Calculated properties

a mean-field microkinetic model on optB88-vdW//rev-vdW-DF2 (worse than guessing on published processes) predicts that thermal ALD of RhAl on Al/Rh-terminated RhAl(110) from Rh(Me-amd)(CO)2, then AlH3(N(CH3)3) (doses: 10 Pa for 2 s then 100 Pa for 10 s, with 5 s purges, Me-amd: N,N'-dimethylacetamidinate) (remark: this model missed its lab check; growth from the precursor alone may be false; the precursor already loosens a ligand as it lands; the model has no sink for the precursor's carbon, so any that stays limits growth; unlimited, CVD-like growth from an endless supply of gas, off the film's composition, with solid C favoured; the co-reactant alone keeps depositing its own metal) has a net number of Al atoms deposited per unit area per cycle at 100 °C of 120 atoms/nm², a net number of Rh atoms deposited per unit area per cycle at 100 °C of 2.2 atoms/nm², a net number of Al atoms deposited per unit area per cycle at 200 °C of 65000 atoms/nm², a net number of Rh atoms deposited per unit area per cycle at 200 °C of 90 atoms/nm², a net number of Al atoms deposited per unit area per cycle at 300 °C of 3.9e+06 atoms/nm² and a net number of Rh atoms deposited per unit area per cycle at 300 °C of 620 atoms/nm².